First-principles data

Compound & Case & Method & Remark & net growth per cycle of aluminum at a deposition temperature of 200 °C [atoms/nm²] & net growth per cycle of nickel at a deposition temperature of 200 °C [atoms/nm²] & net growth per cycle of aluminum at a deposition temperature of 300 °C [atoms/nm²] & net growth per cycle of nickel at a deposition temperature of 300 °C [atoms/nm²] & net growth per cycle of aluminum at a deposition temperature of 400 °C [atoms/nm²] & net growth per cycle of nickel at a deposition temperature of 400 °C [atoms/nm²] \\
\hline
thermal NiAl ALD (substrate: Al/Ni-terminated NiAl(110), sequence: Ni(CH2CHCH2)Cp/purge/Al(C2H5)3/purge) & doses: 10 Pa for 2 s then 100 Pa for 10 s, with 5 s purges & a mean-field microkinetic model on rev-vdW-DF2 (worse than guessing on published processes) & this model missed its lab check; the model has no sink for the precursor's carbon, so any that stays limits growth; no growth of NiAl, with solid C favoured; that may be false, as this functional puts deposition too far uphill; not yet steady & 0.00 & 0.00 & 0.018 & 0.00 & 0.060 & 0.00 \\